With r2SCAN, we obtain for Mg4CdS3Se2 (R3m) a computed direct gap Eg,dir of 2.468 eV.
With SevenNet-0+D3(BJ) (machine-learned potential), we obtain for Hf2N2Se (Immm) a GH of 42.42 GPa, a Young's modulus (Voigt–Reuss–Hill average) of 114.8 GPa, a total energy with respect to the P63/mmc structure of 95.64 meV per atom, a VRH Poisson's ratio of 0.353, a longitudinal sound speed in the polycrystalline material of 4.578 km/s and a polycrystalline transverse sound velocity of 2.181 km/s.
With WC, we obtain for Pb3ZnS4 (P-43m) (remark: doubtful: the gap is so narrow that the bands may be crossed or inverted) a computed band-gap energy of 0.1 eV.
With LDA, we obtain for SrIrRhO6 (P-31c) a computed band-gap energy of 0.0 eV.
Calculations on Nb2AuAl (I4/mmm) with r2SCAN yield an electronic density of states near the Fermi level (within about 0.2 eV) of 0.686 states/eV per atom, an average vF of 4.246 10⁵ m/s, a GH of 44.97 GPa, a Young's modulus (Voigt–Reuss–Hill average) of 124.3 GPa, an elastic tensor component C11 of 201.3 GPa and an elastic tensor component C12 of 194.2 GPa.
With PBEsol+DMFT, we obtain for Mn6ZnSn (Pm) (4 GPa) a max. long-lived d moment (PM state) of 1.957 μB and a max. d-shell μ_inst of 2.667 μB.
Calculations on C12O12Ru4S4 (I-43m) with GLLB-SC yield a computed band-gap energy of 4.0 eV.
With PBEsol, we obtain for ScInAl2O6 (P-3m1) a B0 of 202 GPa.